ceria (CeO2), Re_Ce defect
functional: r2SCAN with HSE06 band edges
no-phonon line energy for hole trapping by the defect in charge state +2: 2.12 eV
structural relaxation energy after a defect of charge +2 captures a hole: 0.52 eV
mean phonon energy Eph for capture of a hole by the +2 charge state: 75 meV
classical barrier for nonradiative hole capture in charge state +2: 1.24 eV
FWHM at 300 K of the luminescence from hole capture by a centre of charge +2: 0.49 eV

second transition state in the aqueous cleavage of the Y-O bond of Y(OH)2(H2O)-OSi(OH)3 (a cluster model of a silicate of Y) by HF2⁻, 3 further explicit waters, etchant at 1 mol/L, a path on which the metal first binds the new group; at this point: Y-F forms
functional: ωB97M-V/SMD//B3LYP-D4
Wiberg bond index of the forming Y–F bond: 0.13